Computed values

[r2SCAN] Si DB backed by three O atoms near the Si0.5Ge0.5(001)/SiO2 interface, Si0.5Ge0.5 strained to Si, 3.2 Å into the amorphous SiO2 from interface 2 (remark: one site in one model; one charge is only metastable; the same calculation in HSE06 missed its lab check): trap energy ET − EV for the +1/0 transition, with respect to the Si0.5Ge0.5 valence band = -0.76 eV, trap energy ET − EV for the 0/-1 transition, with respect to the Si0.5Ge0.5 valence band = 0.74 eV
[HISS] H interstitial near the interface of coherent Si0.5Ge0.5 on Si(001), 6.8 Å into the Si from interface 1, bonded to 2 Si at charge +1, bonded to 1 Si at charge -1 (remark: one site in one model; a metastable level in HSE06; the same calculation in HSE06 missed its lab check): trap energy ET − EV for the +1/0 transition, with respect to the Si0.5Ge0.5 valence band = 0.64 eV, trap energy ET − EV for the 0/-1 transition, with respect to the Si0.5Ge0.5 valence band = 0.37 eV
[HISS] H at an interstitial site near the interface between HfO2/SiO2 and strained Si0.5Ge0.5(001) (in-plane lattice parameter of Si), 6.7 Å into the Si0.5Ge0.5 from interface 1, the upper (001) face of Si0.5Ge0.5 against SiO2, bonded to 1 Ge + 1 Si at charge +1, bonded to 1 Si at charge -1 (remark: one site in one model; includes a wider rearrangement of the stack; its depth differs with its charge; the same calculation in HSE06 missed its lab check): trap energy ET − EV for the +1/-1 transition, with respect to the Si0.5Ge0.5 valence band = 0.50 eV